Calculated properties

PBEsol run on RbLi₂F₃ (I4/mmm) finished: ε(0) = 8
r²SCAN run on Cs₄BeAs₂ (R3̄m) finished: ε(0) = 9
PBEsol run on Mg₂Zn₂STe₃ (Cm) (remark: doubtful) finished: ε(0) = 10
r2SCAN+D4 run on Ga₃AlPAs₃ (Pmm2), under biaxial strain of +0.5% in the (001) plane finished: ε(0) = 12
PBEsol run on Ir₄Bi₄Se₃S (R3) (remark: doubtful) finished: ε(0) = 33
PBEsol run on Cd₂Sc₃InO₈ (R3̄m) finished: ε(0) = 15
PBEsol run on CsLiZnO₂ (I4̄m2) finished: ε(0) = 15
r²SCAN run on Li₂PtH₆ (lithium hexahydridoplatinate(IV)) (Fm3̄m), under biaxial strain of +2.4% in the (001) plane finished: ε(0) = 14